DFT results

With HSE, we obtain for Zn on Si's site next to interstitial F in diamond cubic Si in Fd-3m (in its lowest form at each charge) (remark: the spin is unsure; a charge isn't stable at this strain) a (+1/0) charge transition level above the VBM at -1% strain under uniaxial stress along [110], most favorable defect orientation of -0.029 eV.

With PBEsol on HSE06 geometries, we obtain for the Si(Hf)-Zr(Hf) associate in o-hafnia in Pca2_1, no. 29 (charge +1, spin 1/2, about C1 symmetry, nucleus: Hf with 7 O at 2.05 to 2.32 Å, 3.54 Å from the atom with the most spin) (remark: the electron may be partly the host's own; the isotropic part lacks core polarization) an A_iso(¹⁷⁷Hf) of -5.70 MHz and a dipolar ¹⁷⁷Hf hyperfine coupling constant T (A∥ = a_iso + 2T) of 0.16 MHz.